r2SCAN predicts that $\mathrm{Sn_{In}}$ in Ga$_2$InN$_3$ (Pmn2$_1$, no. 31) (1 out of 4) has a unit cell dimension a of 3.294 Å, a length of lattice vector b of 10.05 Å, a c-axis length of 4.647 Å, an average distance from the impurity site to the 4 nearest atoms of 2.100 Å and a relative change in mean atomic volume of 0.853 %.
r2SCAN gives Ge$_7$Se$_3$SnTe$_5$ (Pm, no. 6) a unit cell dimension a of 8.861 Å, a length of lattice vector b of 4.129 Å and a c-axis length of 12.45 Å.